Simulation summary

Q: What does HSE06 give for Li8Bi2Po (space group Immm)?
A: The theoretical smallest direct gap is 1.12 eV, the theoretical electronic band gap E_g with SOC included is 0.54 eV and the theoretical minimum vertical band gap in the presence of SOC is 0.61 eV.

Task: estimate the HSE06 result for Cl6FrK5 (space group C2/m, No. 12).
Answer: theoretical smallest direct gap 6.25 eV, theoretical electronic band gap E_g with SOC included 6.12 eV and theoretical minimum vertical band gap in the presence of SOC 6.12 eV